{"formula": "Cr2TaHfC4", "sg": "R-3m", "xc": "r2SCAN", "average DOS within approximately ±0.2 eV of the Fermi level [states/eV per atom]": 0.331, "spin polarization around the Fermi energy [%]": 54.20, "largest on-site spin moment [μ_B]": 2.406}
{"formula": "CuCaAs", "sg": "P-6m2", "xc": "LDA", "average volume per atom [A^3/atom]": 19.0}
{"formula": "ZnAu5", "sg": "P-62m", "xc": "PET-OMat-S (machine-learned potential)", "single-crystal elastic constant C44 [GPa]": 20.55, "ν (Hill average)": 0.434, "polycrystalline P-wave velocity [km s⁻¹]": 2.993, "polycrystalline transverse sound velocity [km s⁻¹]": 1.018, "elastic-constant Debye temperature TD [K]": 132.8}
{"formula": "InAg6Ge", "sg": "Fmmm", "xc": "PBEsol", "enthalpy of formation [eV per atom]": 0.01}
{"formula": "Cd5SSeTe3", "sg": "Cm", "xc": "BEEF-vdW", "me* [m_e]": 0.06}
{"formula": "AgNb5", "sg": "Cmmm", "case": "+0.8% uniaxial strain along [001]", "xc": "PBEsol", "theoretical E_gap [eV]": 0.00}
{"formula": "Na2SrSiTe4", "sg": "I222", "case": "on the lattice of SrAg2SiTe4", "xc": "HSE06", "theoretical E_gap [eV]": 1.62}
{"formula": "Al4ZnAs4S", "sg": "R3m", "xc": "optB86b-vdW", "average volume per atom [A^3/atom]": 22.6}
{"formula": "MoTeSe", "sg": "Pmn21", "xc": "LDA", "elastic-constant Debye temperature TD [K]": 382.1}
{"formula": "Cu3Ca2As", "sg": "R-3m", "xc": "TM", "remark": "doubtful: it includes the strain energy of another functional's geometry", "enthalpy of formation [eV per atom]": -0.25}
{"formula": "CuIn4O7", "sg": "C2/m", "xc": "MACE-MPA-0 (machine-learned potential)", "bulk modulus K [GPa]": 103}
{"formula": "SrH2F4", "sg": "Fddd", "case": "on the lattice of CaH2F4", "xc": "PBEsol", "remark": "doubtful", "hole effective mass mh* harmonically averaged over directions [m_e]": 5.205}